Within r2SCAN+U, Cs4TlPu3O12 (space group I4/mmm) is found to have a nearest neighbours (Pu–O) of 1.82 Å, a nearest neighbours (Tl–O) of 2.65 Å and a nearest neighbours (Cs–O) of 3.18 Å.

C₂₈H₂₆N₄NiO₁₀ (space group P-1, triclinic) was studied in r2SCAN+rVV10, where its energy of formation equals -0.34 eV/atom.

NaAgSbBr6 (space group P312) was studied in r2SCAN+rVV10, where its band centre from the Fermi level (filled shells, Br 4p) equals -2.29 eV.

Within r²SCAN, Zn₃Pt₂Sr₂ (space group C2/m, monoclinic) is found to have a unscreened plasma energy of free electrons of 4.17 eV, a least unscreened plasma energy over polarisations of 3.19 eV, a lowest plasmon of 11.08 eV, a plasmonic quality −ε1/ε2 at 633 nm of 0.81, a sunlight absorbed by an opaque piece of 38 % and a daylight through a 10 nm film of 43 %.

Within r²SCAN, CoZnON (space group P4/nmm, tetragonal) is found to have an electron mass (in the ab plane) of 2.0 m_e and an electron mass (along c) of 11 m_e.

Within r2SCAN shifted to the HSE06 gap, Mg₄NaAs₃ (space group R-3m, rhombohedral) is found to have a refractive index at long wavelengths of 2.75, an electronic permittivity of 7.55, a refractive index at 589 nm of 3.09, a birefringence at long wavelengths of 0.095, a birefringence at 589 nm of 0.196 and an onset of direct absorption at 1 per μm of 1.81 eV.

Nb₇Te₁₂ (space group C2/m, monoclinic) was studied in r2SCAN+rVV10, where its states at the Fermi level per eV per atom of its element (Nb 4d) equals 1.06, its states at the Fermi level per eV per atom of its element (Te 5s) equals 0.010 and its states at the Fermi level per eV per atom of its element (Te 5p) equals 0.18.

Ga₆CuRhBa₂ (space group R-3m, rhombohedral) was studied in r²SCAN, where its electrons per atom (filled shells, Ga 4s) equals 1.2, its band centre from the Fermi level (filled shells, Ga 4s) equals -6.37 eV, its electrons per atom (filled shells, Ga 4p) equals 2.3 and its band centre from the Fermi level (filled shells, Ga 4p) equals -3.07 eV.

Sr4O(SeO3)Se2 (space group Pm) was studied in r²SCAN, where its distance to the next valence band equals 0.09 eV.

La4Bi2SbP (space group P2/m) was studied in r2SCAN+rVV10, where its mean Bader charge (La) equals 1.60 e, its mean Bader charge (Bi) equals -1.51 e, its mean Bader charge (Sb) equals -1.60 e and its mean Bader charge (P) equals -1.78 e.

IrCl4F6 (space group P21/c) was studied in r2SCAN+rVV10, where its electrons per atom (filled shells, Ir 5d) equals 5.8, its band centre from the Fermi level (filled shells, Ir 5d) equals -6.00 eV, its electrons per atom (filled shells, Cl 3p) equals 4.8, its band centre from the Fermi level (filled shells, Cl 3p) equals -2.53 eV, its electrons per atom (filled shells, F 2p) equals 5.4 and its band centre from the Fermi level (filled shells, F 2p) equals -4.55 eV.

Within r2SCAN shifted to the HSE06 gap with spin–orbit coupling, CdBiCsTe₃ (space group Cmcm, orthorhombic) is found to have a refractive index at 589 nm (along a) of 4.21, a refractive index at 589 nm (along b) of 3.67 and a refractive index at 589 nm (along c) of 3.05.